## Rb3CrO8 in I-42m, Mn substituting for Cr, 1 in 4
HSE06 hybrid DFT results
length of lattice vector a: 7.027 Å
lattice parameter c: 7.959 Å
average distance from the dopant site to its 8 nearest neighbors: 1.985 Å
ΔV_atom/V_atom: 0.690 %

## Mg-Hf-Zn compound Mg2HfZn3 in P4/mmm, (101) slab, thickness t = 12.0 Å
GGA-PBEsol results
density of electronic states g(E) within roughly 0.2 eV on either side of the Fermi level: 0.505 states/eV per atom